{"compound": "m-ZrO2", "system": "Hf–Y defect pair (Hf_{Zr}–Y_{Zr}), charge +1, spin 1, about C1 symmetry, nucleus: Zr with 7 O at 2.09 to 2.18 Å, 2.18 Å from the atom with the most spin", "method": "r2SCAN on HSE06 geometries", "remark": "the isotropic part lacks core polarization; in a test radical the isotropic part was over 25% off the all-electron value", "Zr-91 spin-dipolar hyperfine constant A_dip (A∥ = A_iso + 2A_dip) [MHz]": 0.19}